Q: What does r2SCAN+rVV10 give for beta-platinous iodide?
A: The calculated min. direct gap (incl. SOC) is 1.21 eV.

Task: estimate the r2SCAN+rVV10 result for 1T-hafnium(IV) sulfide.
Answer: calculated min. direct gap (incl. SOC) 2.18 eV

Q: What does r2SCAN+rVV10 give for CaHgI4 (space group P2/m, #10)?
A: The calculated min. direct gap (incl. SOC) is 1.64 eV.

Q: What does r2SCAN+rVV10 give for NaMgSb (space group P4/nmm, #129)?
A: The calculated min. direct gap (incl. SOC) is 1.42 eV.

Task: estimate the r2SCAN+rVV10 result for BiPCl (space group C2/m).
Answer: calculated min. direct gap (incl. SOC) 0.88 eV

Task: estimate the r2SCAN+rVV10 result for InSn2SbTe5 (space group Cmc21, #36).
Answer: calculated min. direct gap (incl. SOC) 0.97 eV

Task: estimate the r2SCAN+rVV10 result for BeSnF4 (space group P21/m, #11).
Answer: calculated min. direct gap (incl. SOC) 4.99 eV

Task: estimate the r²SCAN result for Ag2HgGeSeS3 (space group Cm).
Answer: calculated min. direct gap (incl. SOC) 0.42 eV

Task: estimate the r²SCAN result for SrIr2P2 (space group P3221).
Answer: calculated min. direct gap (incl. SOC) 0.31 eV

Task: estimate the r2SCAN+rVV10 result for CoGeTe3 (space group R-3, #148).
Answer: calculated min. direct gap (incl. SOC) 0.72 eV

Q: What does r2SCAN+rVV10 give for HgGa4As4Se (space group R3m, #160)?
A: The calculated min. direct gap (incl. SOC) is 0.45 eV.

Q: What does r²SCAN give for Au3SnP7 (space group P21/m, #11)?
A: The calculated min. direct gap (incl. SOC) is 0.43 eV.

Q: What does r²SCAN give for Ag2BiSbS4 (space group Imma, #74)?
A: The calculated min. direct gap (incl. SOC) is 1.28 eV.

Q: What does r2SCAN+rVV10 give for Tl2(SeO3)3 (space group P21/c, #14)?
A: The calculated min. direct gap (incl. SOC) is 2.83 eV.

Task: estimate the r2SCAN+rVV10 result for GeAs4Te7 (space group P-3m1).
Answer: calculated min. direct gap (incl. SOC) 0.23 eV

Task: estimate the r2SCAN+rVV10 result for SrMgSbBr (space group R-3m).
Answer: calculated min. direct gap (incl. SOC) 2.19 eV

Q: What does r²SCAN give for TeSeO4 (space group Cc, #9)?
A: The calculated min. direct gap (incl. SOC) is 3.41 eV.

Task: estimate the r²SCAN result for InTaF6 (space group Fm-3m, #225).
Answer: calculated min. direct gap (incl. SOC) 3.97 eV

Task: estimate the r2SCAN+rVV10 result for BaTe2F10 (space group C2/c, #15).
Answer: calculated min. direct gap (incl. SOC) 5.62 eV

Q: What does r²SCAN give for BiCuPtS3 (space group P212121, #19)?
A: The calculated min. direct gap (incl. SOC) is 0.50 eV.

Q: What does r²SCAN give for stannite AZTS?
A: The calculated min. direct gap (incl. SOC) is 0.65 eV.

Q: What does r²SCAN give for monoclinic barium bismuth oxide (space group C2/m, #12)?
A: The calculated min. direct gap (incl. SOC) is 1.22 eV.

Task: estimate the r2SCAN+rVV10 result for ZrSnS4 (space group Pmn21, #31).
Answer: calculated min. direct gap (incl. SOC) 0.88 eV

Q: What does r2SCAN+rVV10 give for AgInTeSe (space group I212121, #24)?
A: The calculated min. direct gap (incl. SOC) is 0.33 eV.